{"formula": "alpha-GaN", "case": "complex of a substitutional Cd impurity at the Ga site and a substitutional Fe impurity at the Ga site, charge -1, spin 5/2, about Cs symmetry, nucleus: Ga with 4 N at 1.90 to 1.96 Å, 3.2 Å from the atom with the most spin, mean of 2 alike", "xc": "r2SCAN on HSE06 geometries", "remark": "the isotropic part lacks core polarization; in a test radical the isotropic part was over 25% off the all-electron value", "isotropic ⁶⁹Ga hyperfine coupling a [MHz]": 10.8, "axial ⁶⁹Ga hyperfine coupling b (A∥ = a + 2b) [MHz]": 1.52}
{"formula": "β-Ga₂O₃", "case": "complex of a substitutional Be impurity at the Ga site and an O vacancy, charge 0, spin 1/2, on the Ga site with 4 O at a mean 1.84 Å and the O site with 3 Ga at a mean 1.91 Å, about Cs symmetry, nucleus: Ga with 5 O at 1.93 to 2.07 Å, with the most spin, mean of 2 alike", "xc": "DD-PBE0 on HSE06 geometries", "remark": "this charge is never the stable one; the isotropic part lacks core polarization", "isotropic ⁶⁹Ga hyperfine coupling a [MHz]": 1206, "axial ⁶⁹Ga hyperfine coupling b (A∥ = a + 2b) [MHz]": 33.5}